{"compound": "MoSi2", "space_group": "I4/mmm", "system": "free-standing 0.77 nm diameter [001] nanowire, 27 atoms per repeat, as Mo9Si18, 300 K, current along the wire, by projection on atomic spheres", "method": "DFT-r2SCAN", "ballistic conductance projected onto the under-coordinated atoms, normalised to the total [%]": 95.0}
{"compound": "Au (gold)", "space_group": "Fm-3m", "system": "unsupported (111) film with a thickness of 1.43 nm, made, decomposed using atomic-sphere projections, conduction along [10-1] at 300 K, film of 6 atomic planes", "method": "DFT-r2SCAN", "G_layer/G_total (ballistic, layer 1 from the top) [%]": 17.7, "G_layer/G_total (ballistic, layer 2 from the top) [%]": 16.1, "G_layer/G_total (ballistic, layer 3 from the top) [%]": 16.3}
{"compound": "Rh (metallic rhodium)", "space_group": "Fm-3m", "system": "isolated [100] wire in vacuum, 0.64 nm in diameter,, 9 atoms per unit cell, T = 300 K, transport along the wire axis, projected onto atomic spheres", "method": "DFT-r2SCAN", "remark": "magnetic here, unlike the bulk, perhaps spuriously; functionals differ widely on its moments", "ballistic conductance projected onto the under-coordinated atoms, normalised to the total [%]": 90.0}
{"compound": "NiAl (nickel monoaluminide)", "space_group": "Pm-3m", "system": "isolated [111] wire in vacuum, 0.85 nm in diameter,, 24-atom Al12Ni12 repeat unit, axial transport at 300 K, atomic-sphere projection", "method": "DFT-r2SCAN", "ballistic conductance projected onto the under-coordinated atoms, normalised to the total [%]": 75.0}
{"compound": "CuAl2 (copper dialuminide)", "space_group": "I4/mcm", "system": "unsupported (110) film with a thickness of 3.11 nm, made, 29 atomic planes, both surfaces truncated at the Al plane 1.35 Å above the next Al plane, current in the [001] direction at 300 K, site-projected within atomic spheres", "method": "DFT-r2SCAN", "fraction of the ballistic conductance carried by layer 13 from the top (Al) [%]": 3.3, "fraction of the ballistic conductance carried by layer 14 from the top (Al) [%]": 1.6, "fraction of the ballistic conductance carried by layer 15 from the top (Cu) [%]": 7.7, "fraction of the ballistic conductance carried by layer 16 from the top (Al) [%]": 1.6, "fraction of the ballistic conductance carried by layer 17 from the top (Al) [%]": 3.3, "fraction of the ballistic conductance carried by layer 18 from the top (Al) [%]": 1.6}
{"compound": "NiSi (nickel monosilicide)", "space_group": "Pnma", "system": "unsupported (010) film with a thickness of 0.67 nm, made, decomposed using atomic-sphere projections, conduction along [100] at 300 K, film of 4 atomic planes", "method": "DFT-r2SCAN", "fraction of the ballistic conductance carried by layer 1 from the top (Ni/Si) [%]": 29.3, "fraction of the ballistic conductance carried by layer 2 from the top (Ni/Si) [%]": 20.7}
{"compound": "Cu (copper)", "space_group": "Fm-3m", "system": "unsupported (110) film with a thickness of 0.76 nm, made, 6-atomic-layer slab, ordered N adsorption on the top side at 5.5 × 10¹⁴ atoms/cm², conduction along [1-10] at 300 K, site-projected within atomic spheres", "method": "DFT-r2SCAN", "remark": "the adsorbed layer is unstable against desorbing as molecules", "G_layer/G_total (ballistic, layer 6 from the top) [%]": 16.6}
{"compound": "CoSi", "space_group": "P213", "system": "free-standing 0.66 nm thick (100) film, 12 atomic layers, both faces Co/Si-terminated and cut 0.87 Å above the next Co/Si layer, with 5.2 H atoms/nm² adsorbed in an ordered layer on the top face, 300 K, current along the more conductive in-plane <100> axis, by projection on atomic spheres", "method": "DFT-r2SCAN", "remark": "magnetic here, unlike the bulk, perhaps spuriously", "fraction of the ballistic conductance carried by layer 6 from the top (Si) [%]": 1.2, "fraction of the ballistic conductance carried by layer 7 from the top (Si) [%]": 1.2, "fraction of the ballistic conductance carried by layer 8 from the top (Co) [%]": 12.6, "fraction of the ballistic conductance carried by layer 9 from the top (Co) [%]": 23.3, "fraction of the ballistic conductance carried by layer 10 from the top (Si) [%]": 3.4, "fraction of the ballistic conductance carried by layer 11 from the top (Si) [%]": 2.6}
{"compound": "Ru", "space_group": "P63/mmc", "system": "free-standing 3.05 nm thick (10-10) film, 26 atomic layers, both faces Ru-terminated and cut 0.78 Å above the next layer, 300 K, current along [1-210], by projection on atomic spheres", "method": "DFT-r2SCAN", "remark": "magnetic here, unlike the bulk, perhaps spuriously; functionals differ widely on its moments", "G_layer/G_total (ballistic, layer 7 from the top) [%]": 3.5, "G_layer/G_total (ballistic, layer 8 from the top) [%]": 3.3, "G_layer/G_total (ballistic, layer 9 from the top) [%]": 3.5, "G_layer/G_total (ballistic, layer 10 from the top) [%]": 3.6, "G_layer/G_total (ballistic, layer 11 from the top) [%]": 3.7, "G_layer/G_total (ballistic, layer 12 from the top) [%]": 3.6}
{"compound": "NiSi2 (nickel disilicide)", "space_group": "Fm-3m", "system": "unsupported (111) film with a thickness of 1.55 nm, made, conduction along [10-1] at 300 K, partitioned by atomic-sphere projection weights, slab of 15 atomic layers cleaved to leave Si 0.78 Å above the underlying Ni plane on each face", "method": "DFT-r2SCAN", "fraction of the ballistic conductance carried by layer 7 from the top (Si) [%]": 3.3, "fraction of the ballistic conductance carried by layer 8 from the top (Ni) [%]": 13.6}
{"compound": "RuAl", "space_group": "Pm-3m", "system": "free-standing 1.9 nm thick (110) film, 9 atomic layers, with 7.9 O atoms/nm² adsorbed in an ordered layer on the top face, 300 K, current along [001], by projection on atomic spheres", "method": "DFT-r2SCAN", "remark": "magnetic here, unlike the bulk, perhaps spuriously; functionals differ widely on its moments", "fraction of the ballistic conductance carried by layer 6 from the top (Al/Ru) [%]": 11.5, "fraction of the ballistic conductance carried by layer 7 from the top (Al/Ru) [%]": 10.8, "fraction of the ballistic conductance carried by layer 8 from the top (Al/Ru) [%]": 11.1, "fraction of the ballistic conductance carried by layer 9 from the top (Al/Ru) [%]": 11.8}
{"compound": "Al (aluminium)", "space_group": "Fm-3m", "system": "unsupported (111) film with a thickness of 0.69 nm, made, 3-atomic-layer slab, ordered F adsorption on the top side at 7.3 × 10¹⁴ atoms/cm², conduction along [10-1] at 300 K, site-projected within atomic spheres", "method": "DFT-r2SCAN", "remark": "partly reconstructed from the ideal cut", "fraction of the ballistic conductance carried by the adsorbed F atoms [%]": 4.7, "G_layer/G_total (ballistic, layer 1 from the top) [%]": 27.9, "G_layer/G_total (ballistic, layer 2 from the top) [%]": 33.4, "G_layer/G_total (ballistic, layer 3 from the top) [%]": 33.9}
{"compound": "Mo (molybdenum)", "space_group": "Im-3m", "system": "unsupported (110) film with a thickness of 1.78 nm, made, 8-atomic-layer slab, ordered N adsorption on the top side at 7.1 × 10¹⁴ atoms/cm², conduction along [1-1-1] at 300 K, site-projected within atomic spheres", "method": "DFT-r2SCAN", "fraction of the ballistic conductance carried by the adsorbed N atoms [%]": 1.1, "G_layer/G_total (ballistic, layer 1 from the top) [%]": 14.1, "G_layer/G_total (ballistic, layer 2 from the top) [%]": 9.6, "G_layer/G_total (ballistic, layer 3 from the top) [%]": 9.6, "G_layer/G_total (ballistic, layer 4 from the top) [%]": 10.5, "G_layer/G_total (ballistic, layer 5 from the top) [%]": 11.4}
{"compound": "NbAs (niobium monoarsenide)", "space_group": "I41md", "system": "unsupported (001) film with a thickness of 0.59 nm, made, 4 atomic planes, asymmetric termination (top: Nb), plus 8.3 ordered N adatoms per nm² on top, 300 K, I ∥ in-plane <100> axis of higher conductance, from atomic-sphere weights", "method": "DFT-r2SCAN", "fraction of the ballistic conductance carried by the adsorbed N atoms [%]": 11.3, "fraction of the ballistic conductance carried by layer 1 from the top (Nb) [%]": 22.6, "fraction of the ballistic conductance carried by layer 2 from the top (As) [%]": 11.1, "fraction of the ballistic conductance carried by layer 3 from the top (Nb) [%]": 37.6, "fraction of the ballistic conductance carried by layer 4 from the top (As) [%]": 17.5}
{"compound": "CoSi2 (cobalt disilicide)", "space_group": "Fm-3m", "system": "unsupported (100) film with a thickness of 0.71 nm, made, 5 atomic layers thick, Si-terminated top and bottom, top side covered with 7.1 ordered Cl adatoms per nm², current in the [011] direction at 300 K, site-projected within atomic spheres", "method": "DFT-r2SCAN", "fraction of the ballistic conductance carried by the adsorbed Cl atoms [%]": 2.1, "fraction of the ballistic conductance carried by layer 1 from the top (Si) [%]": 12.1, "fraction of the ballistic conductance carried by layer 2 from the top (Co) [%]": 29.1, "fraction of the ballistic conductance carried by layer 3 from the top (Si) [%]": 6.2, "fraction of the ballistic conductance carried by layer 4 from the top (Co) [%]": 32.9, "fraction of the ballistic conductance carried by layer 5 from the top (Si) [%]": 17.6}
{"compound": "Co", "space_group": "P63/mmc", "system": "free-standing 1.06 nm thick (10-10) film, 10 atomic layers, both faces Co-terminated and cut 0.71 Å above the next layer, 300 K, current along [1-210], by projection on atomic spheres", "method": "DFT-PBEsol", "G_layer/G_total (ballistic, layer 1 from the top) [%]": 11.2, "G_layer/G_total (ballistic, layer 2 from the top) [%]": 9.8, "G_layer/G_total (ballistic, layer 3 from the top) [%]": 10.2, "G_layer/G_total (ballistic, layer 4 from the top) [%]": 9.3, "G_layer/G_total (ballistic, layer 5 from the top) [%]": 9.5}
{"compound": "IrAl", "space_group": "Pm-3m", "system": "unsupported (110) film with a thickness of 0.64 nm, made, 3-atomic-layer slab, ordered F adsorption on the top side at 7.9 × 10¹⁴ atoms/cm², conduction along [001] at 300 K, site-projected within atomic spheres", "method": "DFT-r2SCAN", "fraction of the ballistic conductance carried by the adsorbed F atoms [%]": 2.0, "fraction of the ballistic conductance carried by layer 1 from the top (Al/Ir) [%]": 31.3, "fraction of the ballistic conductance carried by layer 2 from the top (Al/Ir) [%]": 29.1, "fraction of the ballistic conductance carried by layer 3 from the top (Al/Ir) [%]": 37.6}
{"compound": "Al3Sc (scandium trialuminide)", "space_group": "Pm-3m", "system": "isolated [100] wire in vacuum, 0.92 nm in diameter,, 16-atom Al12Sc4 repeat unit, axial transport at 300 K, atomic-sphere projection", "method": "DFT-r2SCAN", "remark": "very sensitive to the Fermi level", "ballistic conductance projected onto the under-coordinated atoms, normalised to the total [%]": 97.0}
{"compound": "Pt (platinum)", "space_group": "Fm-3m", "system": "unsupported (111) film with a thickness of 2.94 nm, made, decomposed using atomic-sphere projections, conduction along [10-1] at 300 K, film of 13 atomic planes", "method": "DFT-PBEsol", "G_layer/G_total (ballistic, layer 7 from the top) [%]": 7.7}
{"compound": "Ir (iridium)", "space_group": "Fm-3m", "system": "unsupported (100) film with a thickness of 3.08 nm, made, decomposed using atomic-sphere projections, conduction along [011] at 300 K, film of 16 atomic planes", "method": "DFT-r2SCAN", "G_layer/G_total (ballistic, layer 1 from the top) [%]": 7.6, "G_layer/G_total (ballistic, layer 2 from the top) [%]": 6.3, "G_layer/G_total (ballistic, layer 3 from the top) [%]": 5.7, "G_layer/G_total (ballistic, layer 4 from the top) [%]": 6.0, "G_layer/G_total (ballistic, layer 5 from the top) [%]": 5.9, "G_layer/G_total (ballistic, layer 6 from the top) [%]": 6.1}
{"compound": "TaP (tantalum monophosphide)", "space_group": "I41md", "system": "isolated [100] wire in vacuum, 1.2 nm in diameter,, 24-atom Ta12P12 repeat unit, axial transport at 300 K, atomic-sphere projection", "method": "DFT-r2SCAN", "remark": "magnetic here, unlike the bulk, perhaps spuriously; functionals differ widely on its moments; not relaxed again in its lowest spin state; another spin state competes; the k-mesh may miscount a channel", "ballistic conductance projected onto the under-coordinated atoms, normalised to the total [%]": 66.0}